First-principles data

amorphous InGaZnO4 (cooled at 3 K/ps), Ga atom (bonded to 4 O; 2.94 Å from the defect) at interstitial H (charge +1; as a hydroxyl; nearest metals Zn at 2.4 Å, In at 2.6 Å, In at 2.7 Å, In at 2.8 Å and In at 2.8 Å) by r²SCAN (remark: not checked against measurements; a learned potential made the glass; without the cell's charged background, about 0.2 eV higher per unit of positive charge; with the core hole its sign may differ) → initial-state Ga 1s binding-energy shift (relative to its element's mean in the defect-free film) -0.10 eV, initial-state Ga 1s binding-energy shift (relative to the same atom without the defect) 0.01 eV